* NiRu5Ti in P4/mmm: DFT-HSE06 lowest optical phonon at the zone centre (negative if imaginary) 73.98 cm⁻¹
* Ti2Rh2BiAs in P-4m2: DFT-HSE06 calculated band gap 1.4 eV
* AsC2SbSc4 in P-6m2: LAK calculated band gap 0.0 eV
* CdSSe2Zn2 in Cm, uniaxial [100] strain of +3%, laterally clamped: r2SCAN+D3(BJ)-ATM calculated band gap 1.4 eV
* Y2ScInN4 in P4mm: DFT-r2SCAN volume 13 Å³/atom
* HfO3Zn in R-3: WC formation energy -2.6 eV/atom
* NaAuHPS4 in P1: optPBE-vdW hole mass (harmonic mean over directions) 2.161 m_e, highest zone-centre vibration of the computed cell 2489 cm⁻¹
* Hf3Fe2CoPt6 in C2/m: PBEsol+DMFT largest lasting moment of a d shell in the paramagnet 1.971 μB, largest instantaneous moment of a d shell 2.376 μB
* S5Sn3TaTe3 in Pm: r2SCAN+rVV10 formation energy -0.5 eV/atom
* Ta2TiW3 in Cmm2: HISS+SOC volume 17 Å³/atom
* CCoY in P42/mmc: BEEF-vdW density of states within about 0.4 eV of the Fermi level 0.660 states/eV per atom, spin polarisation near the Fermi level -31.10 %, largest spin moment on one atom 0.536 μB
* Cd2Zn2Se3Te in Cm: Stillinger-Weber (force field) bulk modulus 60 GPa
* GaGd3O in Pm-3m, uniaxial strain ε = -2.4% along [001]: DFT-PBEsol (remark: not the ground state) magnetic moment 4.3 μB/atom
* AgGaCl3Br in P1: HISS elastic Debye temperature 82.65 K
* MgZnS2 in I41/amd: GAM calculated band gap 1.5 eV
* CsCl-type MnPd, shear strain of +1.8% between the [110] and [001] directions: rVV10 (remark: not the ground state) magnetic moment 2.2 μB/atom
* Mo2Ru2CoIrSi6 in Fmm2: DFT-PBEsol bulk modulus 206 GPa
* BrC3N in P21/m, at 3 gigapascals: PET-MAD-S 1.6+D3(BJ) (machine-learned potential) (remark: without LO-TO splitting) highest zone-center phonon 2319 cm-1
* PbS3SnTl2 in Cm: DFT-r2SCAN volume 28 Å³/atom
* CGeSi2 in P63mc, (0001)-plane biaxial strain: -2.25%, cell clamped out of plane: DFT-r2SCAN resistivity at 300 K 40 μΩ cm
* LaLuO8V2 in I-4m2, +1% (001) biaxial strain: rMS-RPBEl energy relative to the unstrained cell 1.299 meV/atom, mean in-plane stress, positive in tension 1.848 GPa
* AlRuSc2 in P4/mmm, at 1.5 gigapascals: DFT-r2SCAN lattice constant a 3.288 Å, lattice constant c 6.528 Å, density 5.128 g/cm³, mean distance to the nearest neighbour 2.802 Å, mean distance from the Al site to its 14 nearest neighbours 3.077 Å
* ceria (CeO2), uniaxial strain ε = -1.5% along [001]: DFT-r2SCAN energy relative to the unstrained cell 3.291 meV/atom, uniaxial stress, positive in tension -4.782 GPa
* β-gallium selenide, uniaxial [1-100] strain of +1.5%, laterally clamped: PET-OMat-S+D3(BJ) (machine-learned potential) lowest optical phonon at the zone centre (negative if imaginary) 17.64 cm⁻¹